{"formula": "AsBInP(100)", "sg": "#31", "case": "thickness t = 7.4 Å", "xc": "DFT-PBEsol", "calculated direct gap E_g,dir [eV]": 1.188}
{"formula": "BrCl5Rb2Tl2", "sg": "#107", "xc": "PBEsol+D3(BJ)", "calculated bandgap [eV]": 0.43}
{"formula": "cubic BaZrO3", "sg": "Pm-3m", "case": "Ni substituting for Zr, 1 in 7", "xc": "DFT-PBE", "remark": "doubtful: it includes the strain energy of another functional's geometry", "ΔE_sub [eV]": 9.50}
{"formula": "intermetallic RbSrAu10", "sg": "#191", "xc": "SCAN", "remark": "doubtful: it includes the strain energy of another functional's geometry", "E_mix (ref. RbAu5 and SrAu5, both P6/mmm) [meV/atom]": 9.062}
{"formula": "AlBN2(010)", "sg": "#8", "case": "thickness t = 8.2 Å", "xc": "HSE06@PBE", "calculated direct gap E_g,dir [eV]": 3.295}
{"formula": "alpha-CTa2", "case": "neutral vacancy on the Ta sublattice, in the carbon-rich limit, using a cell of 27 atoms", "xc": "WC", "remark": "doubtful: it includes the strain energy of another functional's geometry", "ΔE_f [eV]": 4.62}
{"formula": "beta-Ge3N4", "sg": "P63/m", "case": "(0001) surface, 6.2 Å film", "xc": "DFT (LDA)", "remark": "doubtful: it includes the strain energy of another functional's geometry", "E_surf [J/m²]": 2.25}
{"formula": "Nb2HfO6 (niobium hafnium oxide)", "sg": "#136", "case": "neutral vacancy on the Hf sublattice, supercell size: 36 atoms", "xc": "DFT-PBEsol", "remark": "doubtful", "net magnetic moment of the simulation cell (spin only) [Bohr magnetons]": 0.108, "max. atomic spin moment m_s [Bohr magnetons]": 0.028}